DFT results

| Compound | Symmetry | System | Method | Remark | Result |
|---|---|---|---|---|---|
| NaCl-type neptunium monosulfide | - | - | r2SCAN | - | net spin moment 2.10 μB per atom |
| trigonal Co8 Ta3 W1 | P3m1, #156 | neutral Co vacancy defect (site 3 of 4), 36 atoms per supercell | r2SCAN | doubtful | net μ$_{spin}$ per cell 35.43 μ_B |
| ordered Cd$_{0.5}$Zn$_{0.5}$S | - | (110) film, film thickness ca. 10 Å, Miller–Bravais indices {21-30} in the underlying hexagonal lattice | PBEsol | - | conduction band minimum below the vacuum level 4.25 eV |
| trigonal ordered Cd$_{0.5}$Hg$_{0.5}$S(11$\bar{2}$0) surface | P3m1, #156 | d$_{slab}$ = 6.2 Å | HSE06 | doubtful: it includes the strain energy of another functional's geometry | surface formation energy 0.29 J m-2 |
| monoclinic Cl6 Mg1 Mn1 Rb1(100) surface | C2, #5 | d$_{slab}$ = 13.0 Å | MS1 | - | calculated bandgap energy 1.15 eV |
| Ba2LaFeO6 | Fm-3m | Sc substituting for La, 1 in 4 | HSE06 | - | calculated largest energy gap near the Fermi level 1.210 eV; calculated gap between the highest occupied and lowest unoccupied levels 1.210 eV; net μ$_{spin}$ per cell 12 μ_B; largest atomic spin magnetic moment 2.907 μ_B |
| GdCo9Si2 | I41/amd | - | PET-OMat-S (machine-learned potential) | - | shear modulus (VRH average) 75.50 GPa; E$_{Hill}$ 195.6 GPa; elastic constant C$_{11}$ 263.4 GPa; elastic constant C$_{12}$ 119.0 GPa; elastic constant C$_{13}$ 100.5 GPa; elastic constant C$_{33}$ 268.6 GPa |
| orthorhombic La1 Pt4 Zn1 | Cmmm, #65 | Al incorporated on the Zn sublattice, site fraction 1/6 | PBEsol | - | density of states within about 0.4 eV of the Fermi energy 0.411 states/eV per atom |
| monoclinic Au4 Ca3 Ge2 | C2/m, #12 | neutral Ge vacancy defect, 36 atoms per supercell | r2SCAN | - | density of states within about 0.4 eV of the Fermi energy 0.417 states/eV per atom |
| orthorhombic Cu5 Pd5 Y2 | Pmmm, #47 | Zr incorporated on the Y sublattice (18-fold site), site fraction 1/4 | r2SCAN | - | density of states within about 0.4 eV of the Fermi energy 0.372 states/eV per atom |
| hexagonal In1 Sc1 Zn1 | P6$_3$mc, #186 | - | r2SCAN | - | a 4.492 Å; unit-cell edge length c 6.895 Å |
| Mg2CuInSe4 | Cm | neutral Se vacancy (next to 1 In and 3 Mg), 32-atom cell | LDA | - | calculated gap between the highest occupied and lowest unoccupied levels 0.000 eV |
| cubic Cr1 Ga2 Ir1 | Fm$\bar{3}$m, #225 | Al incorporated on the Ga sublattice, site fraction 1/16 | r²SCAN+rVV10 | - | density of states within about 0.4 eV of the Fermi energy 0.373 states/eV per atom; spin polarization ratio near the Fermi energy 55.49 %; net μ$_{spin}$ per cell 26.53 μ_B; largest atomic spin magnetic moment 3.372 μ_B |
| zinc indium sulfide (ZnIn$_2$S$_4$) | - | neutral Zn vacancy defect in a sheet, 28 atoms per supercell | BLYP | doubtful: the moment doesn't fit the electron count, so bands are partly filled on this k-mesh | net μ$_{spin}$ per cell 1.787 μ_B; largest atomic spin magnetic moment 0.334 μ_B |
| tetragonal Ga2 La5 Sn1 | I4/mcm, #140 | neutral antisite Ga on the Sn sublattice, 32 atoms per supercell | r2SCAN | - | density of states within about 0.4 eV of the Fermi energy 0.982 states/eV per atom |
| monoclinic Cd5 S3 Se3 Zn1 | Pm, #6 | neutral Cd vacancy defect (site 1 of 5), 24-atom cell, chemical potentials of the pure elements | AM05 | doubtful: it includes the strain energy of another functional's geometry | E$_f$ 3.49 eV |